DFT results

According to harmonic transition-state theory on optB88-vdW//rev-vdW-DF2, the reaction Al(C2H5)I2* → Al(C2H5)I* + I* on Al-terminated Al3Ta(110) (remark: the same calculation in rev-vdW-DF2 missed its lab check on barriers) has a log₁₀ of the forward rate constant k_f (s⁻¹) at 200 °C of 9.7, a log₁₀ of the forward rate constant k_f (s⁻¹) at 300 °C of 10.2, a log₁₀ of the forward rate constant k_f (s⁻¹) at 400 °C of 10.6, a log10(k_rev/s⁻¹) at 300 °C, per site at unit coverages of 11.9 and a log10 of the reactive uptake coefficient per gas-surface collision at T = 300 °C of 0.0.
At the ωB97M-V//r2SCAN+rVV10 level, InMe3 adsorbed on Si(111), with one CH3 on each top Si atom (undissociated, 0.87 molecules/nm²) (remark: not checked against measurements) shows an E_ads (negative for stable adsorption) of -0.52 eV.
According to transition-state theory on r2SCAN+rVV10, tetrakis(dimethylamido)titanium adsorbed on a full inhibitor layer of aniline (bound by aniline + OH* → C6H6N* + H2O; 2.7 per nm²), less one molecule per cell, on amorphous TiO₂ with 4.1 OH per 100 Å² of surface (A = 1.46 nm², P = 10 Pa) (remark: not checked against measurements; one patch of a glass that a learned potential made; with estimated vibrations) has a log10(θ) at adsorption-desorption equilibrium for the intact molecule, 250 °C, reactions ignored of -2.5.
According to DFT (r2SCAN), an In atom (neighbours O at 2.04, 2.07, 2.15 and 2.16 Å; nearest metal Ga at 3.10 Å; 2.19 Å from the defect) at an O vacancy (charge +1; the missing O was bonded to 2 In and 1 Ga; nearest metals In at 2.0 Å, In at 2.2 Å, Ga at 2.8 Å, Zn at 3.8 Å and Zn at 4.0 Å) in reduced-density amorphous InGaZnO₄ (ρ = 5.53 g cm⁻³) (remark: not checked against measurements; a learned potential made the glass; this method's Ga and In couplings were 30 to 70% too small in two measured radicals; the isotropic part lacks core polarization; this form is never the stable one in HSE06) has an isotropic hyperfine parameter a for In-115 of 645 MHz, a principal ¹¹⁵In hyperfine coupling constant of least magnitude of 605 MHz, a ¹¹⁵In HFCC (intermediate-magnitude principal component) of 614 MHz and a strongest principal hyperfine coupling to the indium-115 nucleus of 716 MHz.
According to r2SCAN + SOC + Boltzmann transport with a constant mean free path, LaIrGe (lanthanum iridium germanide) in No. 109 (r2SCAN-optimized geometry) (remark: the same calculation in r2SCAN missed its lab check) has an ordinary R_H (B ∥ a, B → 0, 295 K) of 6.70 ×10⁻¹⁰ m³/C, a low-field ordinary R_H (295 K, H ∥ c) of 0.402 ×10⁻¹⁰ m³/C and a directional mean of the ordinary Hall coefficient for ω_cτ ≪ 1 at 295 K (R_H < 0 for electrons) of 4.60 ×10⁻¹⁰ m³/C.
At the transition-state theory on optB88-vdW//r2SCAN+rVV10 level, the reaction RuCp2 → C10H9Ru* + H* (by C-H scission; RuCp2 = bis(cyclopentadienyl)ruthenium) at a full inhibitor layer of aniline (bound by aniline → C6H6N* + ½ H2; 5.4 per nm²), less one molecule per cell, on bare Cu(111) (1.48 nm² cell, gas at 10 Pa) (remark: not checked against measurements; a higher saddle may lie on the way; assumes that the H is carried off; with estimated vibrations) shows a log10 of the net rate per site in s⁻¹ at 150 °C, ignoring competing reactions of -34.1, a log10 of the net rate per site in s⁻¹ at 250 °C, ignoring competing reactions of -27.5 and a log10 of the net rate per site in s⁻¹ at 350 °C, ignoring competing reactions of -23.0.
At the r2SCAN+rVV10 level, the etch step (*Ge)2(*GeF)GeF + F2(g) → (*Ge)2GeF2 + *GeF2 (F2 breaking the Ge-Ge dimer bond) on F/Ge(100)-(2×1) with F-Ge-Ge-F dimers (computational cell spanning 1.28 nm² in the surface plane) shows a length of the new Ge-F bond in the product (shorter of two) of 1.72 Å and a length of the new Ge-F bond in the product (longer of two) of 1.78 Å.
According to ωB97M-V//r2SCAN+rVV10, the etch step (*O)2SiF2 + HF(g) + HF(g) → (*O)SiF3 + *OH + HF(g) (HF breaking the Si-O back bond, with a second HF as the proton's relay; once the site has reacted with 1 HF) on amorphous SiO₂ slab with an areal density of 4.1 OH per nm² (initial bond lengths at one Si site: Si–F 1.57 and 1.58 Å, Si–O 1.59 and 1.61 Å, cell area 1.45 nm²) (remark: r2SCAN+rVV10 missed its lab check on barriers; one patch of a glass that a learned potential made; one site of one small amorphous model; the surface is metastable, as it has a lower form) has an activation energy from the adsorbed state of 1.36 eV, a transition-state energy vs. reactants at infinite separation of 0.17 eV and a reverse barrier from the adsorbed products of 1.29 eV.